Simulation summary

Within DFT-LDA, ordered Rb₀.₅K₀.₅MnCl₃ in #65 (remark: doubtful: it includes the strain energy of another functional's geometry) is found to have a formation energy referenced to the P4/mbm phases of KMnCl₃ and RbMnCl₃ of 2.569 meV per atom.